compound; symmetry; theory; G-modulus [GPa]; elastic modulus [GPa]
CsGaS2-mC16; C2/c; r2SCAN+rVV10; 9; 23
Al₅CuTiHf; Pmm2; DFT-r2SCAN; 89; 215
SnAu₁₁Ba; C2/m; DFT-r2SCAN; 17; 49
ScHf2Ir2PtBiSb2; Imm2; DFT-r2SCAN; 67; 173
La3Rh6Ir3SiB5; P-62m; DFT-r2SCAN; 97; 253
V₄BeSe₇S; R3m; DFT-r2SCAN; 45; 111
Co₂BeO₄; Fd3̄m; r2SCAN+U+rVV10; 149; 373
digallium pentatelluride; I4/m; r2SCAN+rVV10; 21; 49